DFT results

Within DFT-PBE, the Cl<sub>S</sub> defect (site 5 of 6) in trigonal HfNbSnS<sub>6</sub> (hafnium niobium tin sulfide) (space group P3m1) (sublattice concentration 1/24) (remark: doubtful: it includes the strain energy of another functional's geometry) is found to have a substitutional energy of -0.91 eV.
Nb substituting for Ta (6-fold site) in Ta2VN3 (space group P-6) (under -2.25% of biaxial strain in the (0001) plane, 8.33% Nb) was studied in DFT (LDA) (remark: doubtful), where its average DOS within approximately ±0.4 eV of the Fermi level equals 0.196 states/eV per atom.
A slab cut parallel to the (100) plane of ordered In<sub>0.5</sub>Ga<sub>0.5</sub>As (film thickness ca. 12 Å, Miller–Bravais indices {11-20} in the underlying hexagonal lattice) was studied in PBEsol+D3(BJ), where its ionization energy equals 5.00 eV.
The (10-10) surface plane of hexagonal WN (tungsten nitride) (space group P6<sub>3</sub>mc) (thickness t = 7.6 Å) was studied in DFT-r2SCAN, where its average DOS within approximately ±0.4 eV of the Fermi level equals 0.542 states/eV per atom.
Within PET-MAD-S 1.6+D3(BJ) (machine-learned potential), a free-standing 2D crystal of monoclinic MoTeSe (space group C2/m) (2L) is found to have a cleavage energy of 0.43 J/m².
Within HSE06@PBE, the (110) surface plane of cubic ZrPtSi (zirconium platinum silicide) (space group F-43m) (thickness t = 10.7 Å) (remark: doubtful: the step to a band edge, which was taken from another method's bands, may not hold here) is found to have an electron affinity χ of 3.56 eV.
The (11-20) surface plane of rhombohedral PtCoO<sub>2</sub> (platinum cobalt oxide) (space group R-3m) (thickness t = 4.2 Å) was studied in DFT-PBEsol, where its surface energy equals 1.83 J/m².
Within HSE06@PBE, Lu3AlO6 (space group R-3) is found to have a calculated bandgap energy of 6.42 eV.
Within BLYP, a free-standing 2D crystal of ordered GaTe<sub>0.5</sub>Se<sub>0.5</sub> is found to have a calculated bandgap energy of 1.27 eV.
the monoclinic In-Al compound In<sub>6</sub>Al (100) surface (space group C2/m) (thickness t = 5.8 Å) was studied in DFT-PBE, where its avg. NN distance r<sub>NN</sub> equals 3.132 Å, its film thickness t from the outermost nuclear positions equals 4.544 Å and its minimum interatomic distance equals 3.087 Å.
Within MACE-MPA-0 (machine-learned potential), the (001) surface of Sr (space group Fm-3m) (12.0 Å film) is found to have a surface energy of 0.28 J/m².
Within PET-OMAD-S+D3(BJ) (machine-learned potential), tetragonal SrCaTi<sub>2</sub>O<sub>6</sub> (strontium calcium titanium oxide) (space group I-42m) is found to have a volume per atom of 11.2 Å3/atom.
Within LAK, orthorhombic Ta<sub>2</sub>O<sub>5</sub> (tantalum oxide) (space group Cmmm) is found to have a calculated width of the largest electronic gap close to E<sub>F</sub> of 2.883 eV and a calculated HOMO-LUMO gap of 2.883 eV. As measured, Ta2O5 (phase not stated) has a band gap of 4.0 eV.
Within RPBE, the Te<sub>Br</sub> defect in cubic ordered Cs<sub>0.25</sub>K<sub>0.75</sub>Br (space group Im-3m) (sublattice concentration 1/16) (remark: doubtful: it includes the strain energy of another functional's geometry) is found to have a substitutional energy of 2.72 eV.
The Ga<sub>In</sub> defect (next to 1 As and 3 P) in orthorhombic In<sub>6</sub>P<sub>5</sub>As (space group C222) (sublattice concentration 1/12) was studied in PBE0@PBE, where its calculated width of the largest electronic gap close to E<sub>F</sub> equals 1.758 eV and its calculated HOMO-LUMO gap equals 1.758 eV.
The V<sub>As</sub> (q = 0) defect (site 2 of 2) in monoclinic ordered GaP<sub>0.6</sub>As<sub>0.4</sub> (space group Cm) (30-atom host supercell) was studied in DFT-HSE06 (remark: doubtful: the step to a band edge, which was taken from another method's bands, may not hold here), where its calculated HOMO-LUMO gap equals 0.000 eV.
orthorhombic BaSrZrTiO<sub>6</sub> (space group Pmm2) was studied in DFT-PBEsol, where its density ρ equals 5.758 g/cm³, its avg. NN distance r<sub>NN</sub> equals 2.142 Å, its lattice parameter a equals 4.065 Å, its b equals 5.709 Å, its unit-cell parameter c equals 5.717 Å and its average distance from Ti to its 6 nearest neighbors equals 1.982 Å.
Within DFT-PBE, the (11-20) surface of YLuSe2F2 (space group R-3m) (6.1 Å film) is found to have an ionization energy of 4.85 eV.
Within DFT-PBEsol, monoclinic Ni-Ag-Cu compound NiAg<sub>3</sub>Cu<sub>4</sub> (space group Cm) is found to have a volume per atom of 13.4 Å3/atom.
orthorhombic Hf<sub>2</sub>Ti<sub>2</sub>NbC<sub>2</sub>N<sub>3</sub> (space group Imm2) was studied in SevenNet-0 (machine-learned potential), where its polycrystalline transverse sound velocity equals 3.763 km/s and its Debye temperature from elastic constants equals 561.7 K.
Within DFT-r2SCAN, Cd2GeSiO6 (space group P21/c) is found to have an enthalpy of formation of -1.86 eV atom⁻¹.
The (100) surface plane of tetragonal Mn<sub>2</sub>Sb (manganese antimonide) (space group P4/nmm) (thickness t = 7.7 Å) was studied in DFT-PBEsol (remark: not the ground state), where its surface energy equals 1.37 J/m².
Within DFT-HSE06, the tetragonal Ga<sub>2</sub>SbBi (110) surface (space group I-42d) (thickness t = 8.9 Å) is found to have an electron affinity χ of 3.76 eV.
Within DFT-PBE, rhombohedral BaAl<sub>2</sub>TiO<sub>6</sub> (barium aluminum titanium oxide) (space group R-3) is found to have a G<sub>VRH</sub> of 52.28 GPa, an E<sub>Hill</sub> of 135.3 GPa, a stiffness matrix element C11 of 260.8 GPa, a stiffness matrix element C12 of 76.68 GPa, a stiffness matrix element C13 of 35.10 GPa and a stiffness matrix element C33 of 191.2 GPa.
N substituting for O (site 1 of 9) in rhombohedral Ca3SiO5 (space group R3m) (1 in 15) was studied in DFT-HSE06, where its calculated width of the largest electronic gap close to E<sub>F</sub> equals 3.455 eV, its calculated HOMO-LUMO gap equals 1.187 eV, its net spin magnetisation per cell equals 1 μB and its largest atomic spin magnetic moment equals 0.553 μB.
L10 NiPt (space group P4/mmm) was studied in PET-OMat-S (machine-learned potential), where its volume per atom equals 13.3 Å3/atom.
Within PET-OMat-S (machine-learned potential), the (11-20) surface of WC-type NbN (space group P-6m2) (8.8 Å film) is found to have a surface energy of 2.73 J/m².
cubic Ni-Cu-Al compound NiCu<sub>2</sub>Al (space group F-43m) was studied in DFT-r2SCAN, where its lowest zone-center optical phonon frequency (negative if imaginary) equals 177.4 1/cm.
monoclinic Y<sub>2</sub>Sc<sub>2</sub>InN<sub>5</sub> (yttrium scandium indium nitride) (space group C2/m) was studied in DFT-PBEsol (remark: without LO-TO splitting), where its maximum zone-center phonon frequency (no LO-TO splitting) equals 588 1/cm.
The N<sub>i</sub> (q = 0) defect in AlB2-type NbB<sub>2</sub> (24-atom host supercell) was studied in DFT-PBEsol, where its average DOS within approximately ±0.4 eV of the Fermi level equals 0.314 states/eV per atom.
Within HSE06@PBE, rhombohedral Sb<sub>2</sub>Se<sub>2</sub>Te (space group R3m) (remark: doubtful: the step to a band edge, which was taken from another method's bands, may not hold here) is found to have a calculated direct band gap of 0.210 eV.
The Al<sub>Si</sub> defect (site 2 of 2) in monoclinic ordered Ge<sub>0.25</sub>Si<sub>0.75</sub>O<sub>2</sub> (space group C2/m) (16.7% Al-doped) was studied in DFT (LDA), where its calculated width of the largest electronic gap close to E<sub>F</sub> equals 3.597 eV and its calculated HOMO-LUMO gap equals 0.000 eV.